First-principles data

| Formula | Space group | System | Method | Remark | Result |
|---|---|---|---|---|---|
| Nb6Co7 mu phase | - | +1% [0001] uniaxial strain | DFT (PBEsol) | doubtful | largest single-site spin moment (m_max) 0.233 μB |
| tetragonal Nb2Se | #129 | (001) plane strained biaxially by +2% | DFT-LDA | - | DOS near E_F (about ±0.2 eV) 0.609 states/eV per atom |